Computed values

Formula	Space group	System	Method	Remark	Result
Y₂Pt₃Pd₃	Pmmm, No. 47	in the Sc₂Pt₃Pd₃ lattice	WC	-	density of states within about 0.2 eV of the Fermi level 0.685 states/eV per atom
LaMnSiN	P4/nmm, No. 129	-	HSE06 hybrid DFT	-	density of states within about 0.2 eV of the Fermi level 0.310 states/eV per atom; spin polarisation near the Fermi level -12.82 %; largest spin moment on one atom 3.077 μB
RhGa₂	Fm3̄m, No. 225	in the RhSn₂ lattice	rSCAN	-	density of states within about 0.2 eV of the Fermi level 0.644 states/eV per atom; mean Fermi velocity 6.649 10⁵ m/s
PuRh₂Si₂	I4/mmm, No. 139	biaxially strained by +3% in the (100) plane, cell otherwise fixed	rVV10	not the ground state	density of states within about 0.2 eV of the Fermi level 1.162 states/eV per atom; spin polarisation near the Fermi level 62.71 %; largest spin moment on one atom 5.094 μB
Hf3Si2	P4/mbm	-	DFT-LDA	-	density of states within about 0.2 eV of the Fermi level 0.693 states/eV per atom
Ti₃S	P6₃22, No. 182	-	WC	doubtful: the average over energy may be far from the value at the Fermi level itself, and can even change the other way	density of states within about 0.2 eV of the Fermi level 0.685 states/eV per atom
HfTa₂Ge₂	P4/mbm, No. 127	+2% [110] uniaxial strain	r²SCAN+SOC	-	density of states within about 0.2 eV of the Fermi level 0.240 states/eV per atom
Ti₂MnPt₂CuMg₂	P4̄m2, No. 115	-	HSEsol	-	density of states within about 0.2 eV of the Fermi level 0.299 states/eV per atom
Ag₂Cu₂Al	Imm2, No. 44	-2% [100] uniaxial strain	SG4	-	density of states within about 0.2 eV of the Fermi level 0.273 states/eV per atom
Zr₄N₃	Cmmm, No. 65	in the Ti₄N₃ lattice	HSE06 hybrid DFT	-	density of states within about 0.2 eV of the Fermi level 0.330 states/eV per atom
Ti5W	P6/mmm	-	HSE06 hybrid DFT	-	density of states within about 0.2 eV of the Fermi level 0.587 states/eV per atom
Pt₂AuSn₄	R3̄m, No. 166	biaxially strained by +3% in the (0001) plane	optB88-vdW	-	density of states within about 0.2 eV of the Fermi level 0.362 states/eV per atom
Ti₂Pt₃Ni₃	Pmmm, No. 47	-1% [010] uniaxial strain	GGA-PBEsol	doubtful: the average over energy may be far from the value at the Fermi level itself, and can even change the other way	density of states within about 0.2 eV of the Fermi level 0.333 states/eV per atom
WTi₂S₄Se₂	P6̄m2, No. 187	-	optPBE-vdW	-	density of states within about 0.2 eV of the Fermi level 0.442 states/eV per atom
Y3Zn2Ga	P-3m1	+0.8% biaxial strain in the (0001) plane	r2SCAN meta-GGA	-	density of states within about 0.2 eV of the Fermi level 0.733 states/eV per atom; energy relative to the unstrained cell 1.421 meV/atom; mean in-plane stress, positive in tension 1.249 GPa
Ti4CuRh	P4/mmm	-	r2SCAN meta-GGA	-	density of states within about 0.2 eV of the Fermi level 0.532 states/eV per atom
CrRh₄NiZn₂	P4/mmm, No. 123	-	optB86b-vdW	-	density of states within about 0.2 eV of the Fermi level 1.278 states/eV per atom
Mo₆SnPb	Pm3̄, No. 200	-	v2-sregTM	-	density of states within about 0.2 eV of the Fermi level 0.585 states/eV per atom
BaYb₂NiO₅	Immm, No. 71	-	GGA-PBEsol	4f moments left out	density of states within about 0.2 eV of the Fermi level 0.300 states/eV per atom; spin polarisation near the Fermi level -67.36 %; largest spin moment on one atom 0.880 μB
Cu₃CS₄	I4̄2m, No. 121	-1% [001] uniaxial strain	HSE06 hybrid DFT	doubtful: the average over energy may be far from the value at the Fermi level itself, and can even change the other way	density of states within about 0.2 eV of the Fermi level 0.554 states/eV per atom
Zr₅Te₄	I4/m, No. 87	-	GGA-PBEsol	-	density of states within about 0.2 eV of the Fermi level 0.604 states/eV per atom
RhPdNi₂Ge₂	P4mm, No. 99	+0.75% [100] uniaxial strain	r2SCAN meta-GGA	-	density of states within about 0.2 eV of the Fermi level 0.383 states/eV per atom; energy relative to the unstrained cell 0.304 meV/atom; uniaxial stress, positive in tension 0.810 GPa
Hf₃Ge₂	P4/mbm, No. 127	biaxially strained by -3.6% in the (001) plane	HSEsol+SOC	-	density of states within about 0.2 eV of the Fermi level 0.485 states/eV per atom
CoPt₃Al₂	P4mm, No. 99	-	r2SCAN meta-GGA	-	density of states within about 0.2 eV of the Fermi level 0.436 states/eV per atom